Simulation summary

1. alpha-cristobalite SiO₂ (101) surface carrying 4.9 × 10¹⁴ single silanols/cm², band of the skeletal bend at C bonded to Mo and O (mixed with the skeletal bend at Mo bonded to five C and O; antisymmetric Mo-C stretch of C bonded to Mo and O; the 4th highest in wavenumber of 4 such; 5 modes per cell) at the reacting site after the step Mo(CO)6 → Mo(CO)5* + CO, 1.6 nm² cell: PBEsol (remark: not checked against measurements; the product may have lower forms; less sure, as it couples to atoms that were held) infrared band strength per cell for out-of-plane polarisation 5.5 km/mol
2. the reaction CH3OH* → CH2OH* + H* on Al/Rh-terminated RhAl(110): r2SCAN+rVV10//rev-vdW-DF2 (remark: not checked against measurements) energy change of the surface reaction, each species adsorbed on its own -0.08 eV
3. BiCu (Pmma, orthorhombic), r2SCAN structure, axes b < a < c: PBEsol + Boltzmann transport with a constant mean free path (remark: not checked against measurements; without dispersion, so weakly bound layers or chains may lie too far apart) orbital contribution to the transverse MR ratio (3-axis avg., B·λ = 100 T·nm) 3.9 %, orbital contribution to the transverse MR ratio (3-axis avg., B·λ = 1000 T·nm) 73 %, orbital LMR at B × MFP = 100 T nm (mean of three axes) 1.6 %, orbital LMR at B × MFP = 1000 T nm (mean of three axes) 21 %
4. Ge dangling bond with three Ge back-bonds in the near-interface region of Ge(001) covered by GeO₂, 1.5 Å into the Ge from interface 2, total charge +1, reaction: Ge-H → bare Ge + H in a nearby bond: r²SCAN (remark: one path at one site in one model; a carrier stays in the bands, so the reacting atoms have another charge; not checked against measurements) forward activation energy 1.96 eV, activation energy for the reverse reaction, Ea,r 0.62 eV, energy of reaction (final minus initial state) 1.33 eV
5. bare Pt(111) slab, reaction BuPO3H2 → O2P(OH)Bu* + H* (by O-H scission; BuPO3H2 = butylphosphonic acid), 1.07 nm² cell, gas at 10 Pa: transition-state theory on rev-vdW-DF2//r2SCAN+rVV10 (remark: this method missed its lab check on sticking probabilities; its electronic state is in doubt) Arrhenius activation energy at 250 °C, relative to the adsorbed state 0.57 eV, log10(k/s⁻¹) from the adsorbed state at 250 °C 7.2, base-10 logarithm of the reverse rate coefficient in s⁻¹ at 250 °C 9.1, log10 of the reactive sticking coefficient at 250 °C -0.2
6. beta-N₄Si₃ (P6₃/m, hexagonal), nitrogen–silicon divacancy (VN–VSi), on the N site with 3 Si neighbours at a mean 1.73 Å, net spin 1 μB at charge 0 and 0 μB at charge -1, in a metastable form at charge -1: DD-r2SCAN (remark: such values missed their lab check) reorganisation energy λ for q = 0, starting at the q = -1 equilibrium geometry 0.88 eV, S (q = 0, from the q = -1 geometry) 13, effective phonon energy at charge 0, 0/-1 configuration coordinate 57 meV, reorganisation energy λ for q = -1, starting at the q = 0 equilibrium geometry 1.00 eV, S (q = -1, from the q = 0 geometry) 15, effective phonon energy at charge -1, 0/-1 configuration coordinate 61 meV
7. formation of LiCl⁻ and neutral LiCl by DEA to gaseous [LiCl]2: B2GP-PLYP-D3(BJ)//ωB97X-D3(BJ) (remark: not checked against measurements) reaction threshold energy from thermochemistry at 0 K 1.63 eV
8. bare (010) surface of NiSi (space group Pnma, b < a and b < c), C atom (bonded to 2 C and N; one of 2 alike) of intact adsorbed benzotriazole, coverage 0.89 per nm²: r2SCAN on r2SCAN+rVV10 geometries (remark: the thin slab distorts; the surface is metastable, as it has a lower form) ground-state Bader charge of C 0.34 e, QTAIM charge of C in the presence of the core hole, including the hole's charge -0.87 e, increase in the adsorbate's Bader electron population with the core hole (an overestimate of the charge transfer) 0.61